DFT results

- Nb2MoAl (No. 131): DFT-PBEsol electronic density of states near the Fermi level (within about 0.2 eV) 1.144 states/eV per atom
- HfTiCu4Al2 (No. 187): PET-OMat-S (machine-learned potential) ΔH_f -0.29 eV atom⁻¹
- TaFe2Rh (No. 139): DFT-r2SCAN second-order elastic constant C12 268.8 GPa, second-order elastic constant C13 133.3 GPa, second-order elastic constant C33 271.9 GPa, second-order elastic constant C44 79.88 GPa, largest local magnetic moment (spin contribution) 2.752 μB, VRH Poisson's ratio 0.408
- La2NiGaC (No. 123): PET-OMat-S (machine-learned potential) lowest optical phonon frequency at Γ (imaginary shown as negative) 38.64 cm⁻¹
- In4AuSb5 (No. 44): MACE-MPA-0 (machine-learned potential) volume 34.7 Å³ per atom
- CrO (No. 131): WC (remark: not the ground state) lowest optical phonon frequency at Γ (imaginary shown as negative) 205.6 cm⁻¹
- Sr2CaRuO6 (No. 87): rev-vdW-DF2 volume 13.6 Å³ per atom
- AlGaCO (No. 25): DFT (LDA) maximum zone-centre vibrational frequency of the computational cell 820.0 cm⁻¹, excess enthalpy over a mechanical mixture of P-4m2 Al2CO and P-4m2 Ga2CO -16.33 meV atom⁻¹
- Mo3Pd (Pm-3n), on the lattice of Nb3Pd: DFT-r2SCAN average nearest-neighbour interatomic distance 2.664 Å, average distance from the Mo site to its 14 nearest neighbors 3.007 Å
- NiZrF6 (No. 225), -1.5% biaxial strain in the (001) plane: DFT-r2SCAN (remark: without LO-TO splitting) highest-frequency Γ mode without LO–TO splitting 699 cm⁻¹
- LiFeF6 (No. 148), +3.6% shear strain between [0001] and [11-20]: PET-OMat-S (machine-learned potential) E_strained − E_unstrained 0.894 meV atom⁻¹, stress in shear 0.683 GPa
- Sr2La2Ag2Se3S3 (No. 8): DFT-r2SCAN calculated density 5.204 g/cm³, average nearest-neighbour interatomic distance 2.831 Å, lattice parameter a 18.27 Å, b 4.183 Å, cell length c 8.634 Å, β (conventional cell) 104.3 deg